Calculated properties

r²SCAN+rVV10 run on P4_2/mnm TiO2(110)/4H SiC(10-10) junction finished: interface separation energy = 1.86 J/m^2, shortest interfacial contact distance = 1.48 angstrom, interfacial dipole = 0.288 eV
r²SCAN+rVV10 run on two-layer NbOCl2 finished: separation work = 0.215 J/m^2, shear stiffness = 23.3 GPa/nm, interlayer gap between outermost atomic planes = 2.35 angstrom